crystal & symmetry & case & theory & remark & closest silver–nitrogen distance, charge state +1 [angstrom] & closest silver–nitrogen distance, charge state -1 [angstrom] \\
\hline
BN & F$\bar{4}$3m, #216 & silver in an interstitial position (Ag$_{\mathrm{i}}$) & DFT-r2SCAN & the guest may have taken a host atom's site & 1.93 & 1.92 \\